First-principles data

Compound; Space group; Case; Theory; Remark; Magnetization M [Bohr magnetons per atom]
Rh2CoCu2Al5; Amm2; -; EV93; -; 0.0
FeCuCa2O3S (100) surface; P4/nmm; 9.4 Å thick; DFT-r2SCAN; -; 0.6
EuOBr; P4/nmm; -; DFT-r2SCAN; -; 2.0
In2NiFe4; C2/m; -; SOGGA11; -; 1.3
Pt2MnTa; I4/mmm; -; DFT-HSE06; -; 0.8
Ni5Pt2Fe3; P4/mmm; -; DFT-PBEsol; -; 1.1
Co2Mn2SiGe (11-20) surface; P-6m2; 4.0 Å thick; DFT-PBEsol; -; 1.2
Co2YLa (010) surface; Amm2; 4.0 Å thick; optB86b-vdW; -; 0.3
Co2NbSc (110) surface; P4/mmm; 4.3 Å thick; DFT (LDA); -; 0.0
Fe9Se8; Fm-3m; -; DFT-HSE06; doubtful; 1.4
Ga2Al4FeY2; I4/mmm; -; DFT (LDA); -; 0.1
Sr2NiO3Cl; P4/nmm; (100) surface, 5.7 Å film; DFT-HSE06; -; 0.2
HfEuS3 (100) surface; Pnma; 14.1 Å thick; HISS; -; 1.4
tricobalt boride (100) surface; Pnma; 12.7 Å thick; DFT-r2SCAN; -; 1.1
V3Mn2ReCo3Pt3; P-1; -; vdW-DF2; doubtful; 0.4
MnP-type vanadium(II) sulfide (110) surface; -; 5.5 Å thick; DFT-r2SCAN; doubtful; 0.2
MnAsS4; C2/m; -; DFT (LDA); -; 0.3
KRuO4; I41/a; (001) surface, 12.6 Å film; DFT-r2SCAN; -; 0.2
Cr3WTi2; P4/mmm; -; vdW-DF-cx; -; 0.2
NbVO4; P2/c; -; v2-sregTM; -; 0.3
MnSn4Te5; I4; -; DFT-r2SCAN; -; 0.5
CrPt5; P4/mmm; (110) surface, 7.7 Å film; DFT-r2SCAN; -; 0.5
Hf2VSe3Te3; Cm; sheet, 1 layer; rVV10; -; 0.2
Co2Ni8Zn; C2/m; (100) surface, 18.2 Å film; N12; -; 0.6